First-principles data

## Ti3Ta2Nb2Ru7 (No. 6), neutral titanium vacancy (site 3 of 3), 28-atom cell, from the pure elements
r2SCAN+D3(BJ)-ATM results
formation enthalpy: 3.3 eV

## TiNi2CuAl2 (No. 38), (010) surface, 8.5 Å film
LDA results
remark: doubtful: it includes the strain energy of another functional's geometry
surface energy: 1.8 J m⁻²

## Sc3Rh4Zn (R-3m), (10-10) surface, 6.4 Å film
r2SCAN results
E_vac − E_F: 3.8 eV

## TaW6Al (No. 123), neutral aluminum vacancy, 32-atom cell, from the pure elements
PBEsol results
formation enthalpy: 3.2 eV

## Ta3Al2 (No. 127)
MGGAC results
mean density of states in a window of roughly ±0.2 eV centred on E_F: 0.268 states/eV per atom

## Cu4ZrS4 (No. 121), (001) surface, 16.0 Å film
MS0 results
conduction band minimum below the vacuum level: 4.4 eV

## Rb3LaCl6 (No. 148), neutral rubidium vacancy (site 1 of 2), 30-atom cell
PBEsol results
mean outward relaxation of the nearest neighbours around the defect: 0.269 Å
largest displacement of a host atom: 1.909 Å

## Ge7Si9 (Cm), P substituting for Si (site 7 of 9), 5.56% P
HSE06 results
computed maximum gap around the Fermi energy: 0.857 eV
computed energy gap between occupied and unoccupied states: 0.000 eV

## wurtz-stannite Ag2CdSiS4, substitutional thallium impurity at the cadmium site, 1 in 4
PBEsol results
total magnetic moment per cell: 0.926 Bohr magnetons
maximum site-projected spin moment: 0.157 Bohr magnetons

## Y3Sc2AlPN5 (P1), close pair
HSE06 results
remark: doubtful: it includes the strain energy of another functional's geometry
E(pair) − E(isolated defects): -0.645 eV

## AgCrTiS4 (No. 3), neutral chromium-on-titanium antisite (site 1 of 2), 28-atom cell
PBEsol results
total magnetic moment per cell: 14 Bohr magnetons
maximum site-projected spin moment: 2.564 Bohr magnetons

## Ti2Ag (I4/mmm), Rh substituting for Ag, 1 in 9
optPBE-vdW results
energy of substitution: -1.2 eV

## Ta16Cu2Au2Al3Ga (No. 97)
r2SCAN results
atomic volume: 17 Å^3/atom

## SrAu2ZnGa (I-4m2), (100) surface, 8.6 Å film
r2SCAN results
E_vac − E_F: 3.6 eV

## LaYFe2CGe2 (No. 8), (010) surface, 4.0 Å film
PBEsol results
mean density of states in a window of roughly ±0.2 eV centred on E_F: 0.804 states/eV per atom

## CsLi2H3O3 (No. 11), substitutional phosphorus impurity at the oxygen site (site 2 of 3), 16.7% P
r2SCAN results
total magnetic moment per cell: 1 Bohr magnetons
maximum site-projected spin moment: 0.116 Bohr magnetons